Simulation summary

monoclinic Al5N2SbP2 (space group Cm)
functional: r2SCAN+D4
remark: doubtful: it includes the strain energy of another functional's geometry
E_mix (ref. Al5N2P3 and Al5N2Sb3, both Imm2): 14.62 meV/atom